At the r2SCAN meta-GGA level, S-doped 4H-SiC (P6₃mc, 1.56% of C sites substituted, 7.6×10²⁰ cm⁻³) (periodic array of neutral dopants, site beside 4 Si (hexagonal), at the undoped r2SCAN lattice, site symmetry m) (remark: not checked against measurements; another form is close in energy, and other methods may prefer it) shows a lattice strain along c if the cell were freed of 0.266 %, a lattice strain perpendicular to c if the cell were freed of 0.292 %, a linear lattice strain per dopant density of 3.75 Å³ and a calculated change in the band gap from the dopants' lattice strain alone of 0.002 eV.
According to r2SCAN+rVV10, 2H-MoS2 (space group P63/mmc) with Ru replacing 4.17% of the Mo atoms (7.7×10²⁰ cm⁻³) (bulk layered crystal, periodic array of neutral dopants, at the undoped r2SCAN+rVV10 lattice, site symmetry mm2) (remark: not checked against measurements; another form is close in energy, and other methods may prefer it) has a lattice strain along c if the cell were freed of -0.113 %, a lattice strain perpendicular to c if the cell were freed of 0.087 %, a linear lattice strain per dopant density of 0.27 Å³ and a calculated change in the band gap from the dopants' lattice strain alone of -0.008 eV.